hexagonal CuNdSi (P63/mmc) by r²SCAN -> temperature coefficient of resistance (TCR) at 300 K 0.37 % per K, ρ(77 K) 7.0 μΩ·cm, 300 K resistivity of a 8 nm line along the most conductive of the three axes 56 μΩ·cm, current-weighted MFP at 300 K 7.5 nm, transport relaxation time τtr (Drude model, 300 K) 12 fs, Wiedemann–Franz estimate of κe at T = 300 K 16 W/(m K)
tetragonal MoPr2C2 (P42/mnm) by r²SCAN -> temperature coefficient of resistance (TCR) at 300 K 0.43 % per K, ρ(77 K) 12 μΩ·cm, 300 K resistivity of a 8 nm line along the most conductive of the three axes 110 μΩ·cm, current-weighted MFP at 300 K 3.0 nm, transport relaxation time τtr (Drude model, 300 K) 9.7 fs, Wiedemann–Franz estimate of κe at T = 300 K 6.5 W/(m K)
CaLaPt2 (Amm2) by PBEsol with spin–orbit coupling -> temperature coefficient of resistance (TCR) at 300 K 0.34 % per K, ρ(77 K) 4.4 μΩ·cm, 300 K resistivity of a 8 nm line along the most conductive of the three axes 31 μΩ·cm, current-weighted MFP at 300 K 8.6 nm, transport relaxation time τtr (Drude model, 300 K) 15 fs, Wiedemann–Franz estimate of κe at T = 300 K 35 W/(m K)
hexagonal Zr5GeSb3 (P63/mcm) by PBEsol with spin–orbit coupling -> temperature coefficient of resistance (TCR) at 300 K 0.36 % per K, ρ(77 K) 9.5 μΩ·cm, 300 K resistivity of a 8 nm line along the most conductive of the three axes 66 μΩ·cm, current-weighted MFP at 300 K 4.9 nm, transport relaxation time τtr (Drude model, 300 K) 12 fs, Wiedemann–Franz estimate of κe at T = 300 K 12 W/(m K)
hexagonal IrNiTi (P63/mmc) by PBEsol with spin–orbit coupling -> temperature coefficient of resistance (TCR) at 300 K 0.37 % per K, ρ(77 K) 3.4 μΩ·cm, 300 K resistivity of a 8 nm line along the most conductive of the three axes 32 μΩ·cm, current-weighted MFP at 300 K 5.3 nm, transport relaxation time τtr (Drude model, 300 K) 13 fs, Wiedemann–Franz estimate of κe at T = 300 K 29 W/(m K)
DyPtAs (P63/mmc) by r²SCAN -> temperature coefficient of resistance (TCR) at 300 K 0.35 % per K, ρ(77 K) 9.4 μΩ·cm, 300 K resistivity of a 8 nm line along the most conductive of the three axes 54 μΩ·cm, current-weighted MFP at 300 K 8.7 nm, transport relaxation time τtr (Drude model, 300 K) 12 fs, Wiedemann–Franz estimate of κe at T = 300 K 16 W/(m K)
hexagonal In3AuCa3Ge2 (P-62m) by r²SCAN -> temperature coefficient of resistance (TCR) at 300 K 0.35 % per K, ρ(77 K) 4.3 μΩ·cm, 300 K resistivity of a 8 nm line along the most conductive of the three axes 62 μΩ·cm, current-weighted MFP at 300 K 18 nm, transport relaxation time τtr (Drude model, 300 K) 24 fs, Wiedemann–Franz estimate of κe at T = 300 K 31 W/(m K)
mitrofanovite Pt3Te4 (R-3m) by PBEsol with spin–orbit coupling -> temperature coefficient of resistance (TCR) at 300 K 0.35 % per K, ρ(77 K) 3.3 μΩ·cm, 300 K resistivity of a 8 nm line along the most conductive of the three axes 31 μΩ·cm, current-weighted MFP at 300 K 12 nm, transport relaxation time τtr (Drude model, 300 K) 15 fs, Wiedemann–Franz estimate of κe at T = 300 K 43 W/(m K)